First-principles data

At the TASK level, defect complex of N_O and H near the interface of amorphous Al2O3 on amorphous InGa3Zn2O8 (0.2 Å into the amorphous InGa3Zn2O8 from interface 1) (remark: one site in one model; the glass itself may hold the carrier; the passivant doesn't stay bonded at the defect; includes a wider rearrangement of the stack; an unsure charge correction; the same calculation in HSE06 missed its lab check) shows a transition level above valence band of amorphous InGa3Zn2O8 (+4/0) of 0.74 eV.
At the DFT (r2SCAN) level, N on O's site near the interface of amorphous HfO2 on amorphous InGa3Zn2O8 (1.9 Å into the amorphous HfO2 from interface 1, at a site bonded to 3 Hf + 1 Zn) (remark: one site in one model; a metastable level in HSE06; the same calculation in HSE06 missed its lab check) shows a transition level above valence band of amorphous InGa3Zn2O8 (0/-1) of 1.35 eV.